First-principles data

At the r2SCAN+rVV10 level, Ni(NH2SO3)2·4H2O [P-1] (remark: the magnetic order is undecided) shows a largest atom-resolved magnetic moment of 1.68 μB and a μ_0M of 0.10 T.

According to r2SCAN, the (211) surface plane of NbV2Si [P4_2/mmc] has a work function of 3.94 eV.

According to r2SCAN+rVV10, Ir2SiO7 [I4_1/a] has a D_calc of 6.48 g/cm^3, a decomposition energy (negative if stable) of 184 meV atom⁻¹ and an atomisation energy per atom of 5.33 eV/atom.

At the r2SCAN level, BaCo4Pt2 [C2/m] shows a V/N of 17.6 Å³/atom.

According to r2SCAN, the (120) surface of Ta3P [P42/n] has a γ_surf of 2.61 J/m^2.

At the r2SCAN level, FeSi3 [Cmmm] shows a D_calc of 4.34 g/cm^3, a decomposition energy (negative if stable) of 94 meV atom⁻¹, an atomisation energy per atom of 4.79 eV/atom and a total DOS at the Fermi energy of 0.28 per eV per atom.

According to r2SCAN+rVV10, YAlSiTe [P3m1] has a net magnetic moment μ of 0.00 μB/atom.

According to r2SCAN+U+rVV10, GeW2O7 [Pnma] has a V/N of 11.9 Å³/atom.

According to r2SCAN+rVV10, Ca3LaAs3 [R3c] has a D_calc of 4.40 g/cm^3, a decomposition energy (negative if stable) of 5 meV atom⁻¹ and an atomisation energy per atom of 4.39 eV/atom.

At the r2SCAN level, LaYIn2 [Fm-3m] shows a V/N of 28.7 Å³/atom.

At the r2SCAN+rVV10 level, Fr2KSb [F-43m] shows a decomposition energy (negative if stable) of 22 meV atom⁻¹.

According to r2SCAN+U, Ni3Mo7O20 [Cmmm] has an E_f of -1.85 eV/atom.

According to r2SCAN, CoIn [P6/mmm] (remark: the crystal is unstable) has an energy released in the reaction with solid sulfur of 1.45 eV per S atom.

According to r2SCAN+rVV10, LiGa2SbSe2 [I-4m2] has an incompressibility of 44 GPa.

According to r2SCAN+U, V4SiO9 [Pc] has a V/N of 11.7 Å³/atom.

At the r2SCAN level, CaHf5Pd [P2_1/m] shows an E_f of -0.18 eV/atom.